First-principles data

trigonal RhCo₂ [P3̄m1] / DFT (LDA) / net moment: 1.3 μB/atom
tetragonal La₂ScTiO₆ [I4/m] / DFT-PBEsol / net moment: 0.0 μB/atom
(101̄0)-oriented hexagonal HfFeGe surface [P6̄2m], d_slab = 11.2 Å / DFT (r2SCAN) (remark: doubtful) / net moment: 0.6 μB/atom
Mn2GaSi [Pmn21], (100) surface, 7.7 Å film / DFT-PBE / net moment: 1.3 μB/atom
B1 gadolinium mononitride / DFT-PBE / net moment: 3.5 μB/atom; vs lab value: saturation moment per atom 3.5 μB
(112̄0)-oriented hexagonal CoAg surface [P6̄m2], d_slab = 6.7 Å / DFT-PBE / net moment: 0.9 μB/atom
(110)-oriented cubic CoCuAl surface [F4̄3m], d_slab = 7.7 Å / DFT (r2SCAN) / net moment: 0.6 μB/atom
Nd2CuO4 [I4/mmm] / DFT (r2SCAN) / net moment: 0.8 μB/atom
tetragonal Cs₂MnH₅F [I4mm] / hybrid DFT (HSE06) / net moment: 0.3 μB/atom
orthorhombic Li₂VAlO₄ [Pmmn] / hybrid DFT (HSE06) / net moment: 0.2 μB/atom
(100)-oriented monoclinic PdNi surface [C2/m], d_slab = 17.1 Å / DFT-PBEsol / net moment: 0.5 μB/atom
NiAs, (11-20) film, about 7 Å thick, with Mn for the outermost Ni / DFT-PBE / net moment: 0.6 μB/atom